First-principles data

formula & space group & system & theory & remark & Einstein wavenumber ν̃_E in the stiffest direction with the remaining atoms held fixed [1/cm] & single-atom vibrational frequency along the axis of intermediate stiffness with all other atoms frozen [1/cm] & lowest vibrational wavenumber from the single-atom partial Hessian (all other atoms frozen) [1/cm] \\
\hline
4H-silicon carbide & - & $\mathrm{O_{i}}$-$\mathrm{C_{Si}}$, 4H polytype, charge 0, C1 symmetry, atom: the defect's C, with 4 C as neighbours & DFT-r2SCAN & - & 852 & 709 & 671 \\
diamond cubic silicon & - & $\mathrm{H_{i}}$-$\mathrm{V_{Si}}$, charge -1, C3v symmetry, atom: the defect's H, with 1 Si as neighbours & DFT-r2SCAN & the ground state's spin is unsure & 2112 & 543 & 539 \\
α-quartz silicon dioxide & - & $\mathrm{V_{O}}$-$\mathrm{B_{Si}}$, charge +1, C1 symmetry, atom: the defect's B, with 3 O as neighbours & DFT-r2SCAN & - & 1139 & 1108 & 618 \\
monoclinic HfO2 & P21/c & C on O's site next to Ta on Hf's site, charge -2, at a 4-fold site of O, C1 symmetry, atom: the defect's C, with 1 Ta, 3 Hf and 2 O as neighbours & DFT-r2SCAN & - & 792 & 647 & 575 \\